{"compound": "TiGe2 on 6H-SiC(0001)", "method": "DFT-r2SCAN", "energy per unit interface area [J m-2]": 1.39}
{"compound": "dititanium nitride in contact with gallium nitride (10-10)", "method": "DFT-r2SCAN", "energy per unit interface area [J m-2]": -1.27}
{"compound": "Y3Ba/amorphous zirconia interface", "method": "r²SCAN with HSE06 band edges", "remark": "a learned potential made the glass; doubtful", "φBp [eV]": 4.369}
{"compound": "gallium nitride covered by amorphous Ti0.9Zn0.1O1.38N0.35", "method": "dielectric-dependent PBE0", "remark": "a learned potential made the glass", "calculated insulator bandgap Eg [eV]": 3.416}
{"compound": "Pnma Cr3C2(001) on I4/mmm Ba4Sb2O(101)", "method": "r²SCAN+rVV10 with HSE06 band edges", "remark": "this method failed a lab check: a barrier's change between two metals on one substrate", "φBn [eV]": 0.05, "φBp [eV]": 0.91}
{"compound": "cubic erbium arsenide (100) on top of cubic indium arsenide (100)", "method": "r²SCAN+rVV10", "minimum distance across the interface d_min [Å]": 2.68, "interface dipole potential [eV]": -0.33}
{"compound": "crystalline Mo3Ir/amorphous hafnium oxide interface, with 2 interfacial O atoms per nm²", "method": "DFT-r2SCAN", "remark": "a learned potential made the glass", "Φm of the separated electrode [eV]": 5.012, "W_sep (unrelaxed) [J m-2]": 2.849}
{"compound": "monoclinic strontium metasilicate (10-1) on top of cubic zirconia(111)", "method": "r²SCAN+rVV10", "ideal work of separation [J m-2]": 0.91, "minimum distance across the interface d_min [Å]": 2.11, "interface dipole potential [eV]": -1.04}